CH3N(C)CH2 on Ni(111) by rev-vdW-DF2 -> net charge of the adsorbed species by Bader analysis -0.40 e, adsorption-induced work function change at a coverage of one adsorbate per 0.85 nm² -1.09 eV, highest-frequency harmonic mode of the adsorbate 3044 1/cm
ZrO2, polar orthorhombic phase (Pca21), (101) layer strained biaxially by 0%, no domain walls, long axis as 1 and polarization direction as 3, fluorite taken as the nonpolar reference by r²SCAN+rVV10 (remark: not checked against measurements) -> effective piezoelectric coefficient d33,f of a clamped film along the film normal -4.14 pm/V
gas-phase reaction MoCp2 + HOSiH2OSiH2OH → MoH(OSiH2OSiH2OH)Cp2, second reactant: a molecular model of a pair of neighbouring silanols; surface modeled: silica by PW6B95-D3(BJ)//ωB97X-D3(BJ) (remark: not checked against measurements; a proton relay through the neighboring OH wasn't searched, and can be far lower) -> ΔH‡(298 K) relative to separated reactants on the triplet surface 61.0 kJ/mol
gas-phase ion-pair formation e⁻ + MnCp(NH2) → MnCp⁺ + NH2⁻ + e⁻ by PBE0-D3(BJ)//ωB97X-D3(BJ) (remark: not checked against measurements) -> Eth (thermochemical, 0 K) 9.35 eV
clean C54-TiSi2(001), Cl atom (bonded to Hf) of intact adsorbed HfCl4, adsorbate coverage of 0.64 per nm² by r²SCAN ΔSCF on r²SCAN+rVV10 geometries (remark: its lab check passed, but had no case like this; the thin slab distorts; the surface is metastable, as it has a lower form; partly dissociated, with a bond stretched by over 18%) -> BE(Cl 2p3/2) relative to the Fermi edge with single-line experimental calibration 198.41 eV
arsenic–platinum neutral-atom pair in isolation, classical trajectories on the repulsive branch of the lowest potential curve found, Pt impinging on stationary As, laboratory impact energy by scalar-relativistic r²SCAN (remark: not checked against measurements) -> nuclear contribution to the stopping cross section at 360 eV 678 eV Å², nuclear contribution to the stopping cross section at 1081 eV 1350 eV Å², nuclear contribution to the stopping cross section at 3604 eV 2560 eV Å², nuclear contribution to the stopping cross section at 10812 eV 4270 eV Å²
the reaction SiCH3* → CH3* + Si* on W(110) by r²SCAN+rVV10//rev-vdW-DF2 (remark: not checked against measurements) -> reaction energy for separately adsorbed reactants and products -0.08 eV
InP, substitutional carbon on the indium site, neutral defect with 1 unpaired electron, carbon relaxed off-center by r2SCAN -> C displacement from the ideal lattice site 0.74 Å
amorphous InGaZnO_x (In/Ga/Zn molar ratio 4/2/3), metal atom (of those within 4 Å) whose 1s level changes most at interstitial H (charge +1) by LAK ΔSCF on r²SCAN geometries (remark: not checked against measurements; a learned potential made the glass; some sites aren't minima in HSE06; some sites include a lasting rearrangement of the glass) -> site-to-site variation (1σ) in the In 3d core-level shift across the 9 sites where the atom in question is In 0.32 eV
diamond (C), zirconium interstitial, at the lowest point of the migration energy curve by r2SCAN (remark: depends on the cell's size; this method missed its lab check) -> relaxation volume ΔV_rel of the 0 charge state 28.2 Å^3
pristine α-Al2O3(0001), O atom (bonded to H and C, and to Al of the surface) of intact adsorbed EtOH, adsorbate coverage of 0.73 per nm² by r²SCAN ΔSCF on r²SCAN+rVV10 geometries (remark: not checked against measurements) -> core-level O 1s binding-energy shift (relative to O bonded to H and C in gaseous EtOH) 1.12 eV, initial-state part of the O 1s shift (relative to O bonded to H and C in gaseous EtOH) 2.44 eV, final-state (screening) part of the O 1s shift (relative to O bonded to H and C in gaseous EtOH) -1.32 eV
Sn replacing Ti at the 180° (100) DW in tetragonal-phase BaTiO3, biaxially clamped to SrTiO3 along a and b, defect charge state 0, located at (0.5, 0.5, 0.5) of the paraelectric parent cell, periodic wall area 65 Å² per defect, wall moved without bending by HSE06 on r²SCAN+rVV10 geometries (remark: not checked against measurements; the defect partly reverses its neighbours; may not be converged with the cell's length) -> energy barrier for the DW to step through the point defect, easy direction of motion 0.213 eV, barrier to the wall stepping through the defect in the less favourable direction 0.213 eV, Ea for domain-wall motion past the defect (overall, easy direction) 0.447 eV, largest overall uphill energy for the domain wall to get past the defect, harder of the two directions 0.448 eV
180° ferroelectric domain wall on (100) in tetragonal PbTi0.833Zr0.167O3, single random configuration of 180 sites by r²SCAN on r²SCAN+rVV10 geometries (remark: not checked against measurements; the walls aren't all flat) -> DW energy 180 mJ/m², average barrier to domain-wall displacement by one step with the wall constrained to stay planar 81 mJ/m²
chlorine incorporated in place of oxygen in an amorphous In-Ga-O network (In-to-Ga ratio of 2 to 1), O site, d(Ga–O) = 1.86, 1.94 Å and d(In–O) = 2.26 Å in the defect-free cell by HSE06 (remark: a learned potential made the glass; not checked against measurements; one site in one model) -> V_O filling energy per ½Cl2 (charge 0 vacant, +1 occupied, εF at the CBM, negative if energy is released) -2.61 eV, V_O filling energy per ½Cl2 (charge +2 vacant, +1 occupied, εF at the CBM, negative if energy is released) -0.99 eV
Si(100)-(2×1):H, one H per surface dimer atom, reaction Si-H* + MgCp2 → Si-Mg(C5H5)* + CpH (ligand exchange on a hydrogen-ended surface), 1.18 nm² simulation cell by r²SCAN+rVV10 -> Mg-Si bond length of the newly formed bond in the product 2.55 Å
amorphous InGaZnO_x (In/Ga/Zn molar ratio 10/1/1), O atom (neighbours In at 2.11 Å (which has 5 O), In at 2.23 Å (6 O), In at 2.25 Å (5 O), In at 2.42 Å (5 O); 2.62 Å from the defect) at an O vacancy (charge 0; the missing O was bonded to 3 In; nearest metals In at 1.8 Å, In at 1.8 Å, In at 3.0 Å, In at 3.2 Å and In at 3.5 Å), 1 eV smearing, energy calibration from the experimental ZnO peak position by r²SCAN with a full core hole (remark: such values missed their lab check; a learned potential made the glass) -> E_onset (O K-edge, σ = 0.25 Mb) 531.06 eV, O K-edge XAS centroid (528–548 eV) 537.99 eV, O K-edge XANES peak energy (peak 1 of 3) 533.0 eV, O K-edge XAS peak position (peak 2 of 3) 535.7 eV, energy of the 3rd of 3 peaks in the O K-edge XAS spectrum 537.9 eV